formula; system; functional; remark; ν̃_harm [cm^-1]
Mo(110)-(2×1)-O with O in threefold hollows at half-monolayer coverage; band of the symmetric N-H stretch of NH2 bonded to Mo and N (one mode per cell) at the reacting site after the step N2H4 → NHNH2* + H* (N2H4 dissociates at a bond to H), slab model with a cell area of 1.1 nm²; rev-vdW-DF2; "such values missed their lab check in r2SCAN+rVV10; the product may have lower forms"; 3231